DFT results

| Compound | System | Method | Remark | Bond length Co-H [Å] | Shortest bond length Co-Co [Å] | Longest bond length Co-Co [Å] |
|---|---|---|---|---|---|---|
| adsorbate-free Co(0001) | surface Co atom (bonded to H and 9 Co; level with the adsorbate-free surface's top heavy atom; one of 3 alike) beside reacted HI (split into I (on Co) and H (on Co)), surface concentration Γ = 1.19 nm⁻² | r²SCAN+rVV10 | other products may be lower | 1.75 | 2.42 | 2.48 |